DFT results

We ran HISS on a (110)-oriented film of CsSnS<sub>3</sub> (around 7 angstroms thick, outermost sulfur swapped out for selenium) and found that its ionization potential is 6.11 eV.
When the (110) surface of Ti2Nb2CN3 (space group P4mm) (6.5 Å film) is calculated with PET-OMat-S (machine-learned potential), the surface energy is 0.97 J/m².
We ran HSE12s on YAuSi (space group P-6m2, no. 187) and found that its density of states within about 0.4 eV of the Fermi level is 0.452 states/eV per atom.
We ran HSE on Pb substituting for Sb (4-fold site) in Ca2Rh4InSb3 (space group C222) (1 in 9) and found that its substitution energy is 1.04 eV.
We ran GGA-PBEsol on TiTaNbRh (space group P4mm, no. 99) and found that its lowest optical phonon at the zone centre (negative if imaginary) is 126.5 cm⁻¹.
When a Va<sub>Sb</sub> (q = 0) center in Sr<sub>2</sub>PtNSb (space group P4/mmm, no. 123) (pure-element reservoirs, 30-atom supercell) is calculated with HSE (remark: doubtful: it includes the strain energy of another functional's geometry), the defect formation energy is 1.21 eV.
We ran GGA-PBEsol on an In<sub>Zn</sub> (q = 0) center in CaZnIn (space group Pnma, no. 62) (24-atom supercell) and found that its density of states within about 0.4 eV of the Fermi level is 0.406 states/eV per atom.
We ran LDA on Zr2WTiTe8 (space group C2/m) (remark: doubtful: it includes the strain energy of another functional's geometry) and found that its energy of formation is -0.57 eV per atom.
When LaRhGe (space group C2/m, no. 12) is calculated with r2SCAN+SOC, the energy of formation is -0.94 eV per atom.
When VTe2H (space group R3m) is calculated with rVV10, the energy of formation is -0.19 eV per atom.
We ran r²SCAN on the (110) surface of HfTi2Se (space group Cmcm) (9.9 Å film) and found that its density of states within about 0.2 eV of the Fermi level is 0.699 states/eV per atom.
We ran r²SCAN on In substituting for Cd in cubic RbCdF3 (space group Pm-3m) (1 in 7) and found that its lattice constant a is 4.439 Å, its mean distance from the doped site to its 6 nearest neighbours is 2.130 Å and its change in volume per atom is 0.772 %.